MnPBr (Pca21), spins alternating (001) planes by r2SCAN meta-GGA → electronic DOS in a window of about ±0.4 eV centered on the Fermi energy 0.453 states/eV per atom, highest spin magnetic moment among all atomic sites 3.360 μB
LaN (P63mc), on the lattice of AcN by rSCAN → computed lowest direct band-gap energy E_dir 1.962 eV
FeCO3 (R-3c), at 5 GPa by DFT-LDA → frequency of the lowest Γ-point optical mode (negative values denote imaginary frequencies) 170.4 1/cm
NiMnCsF5 (C2/c) by PBE+U → magnetic moment 0.00 μ_B/atom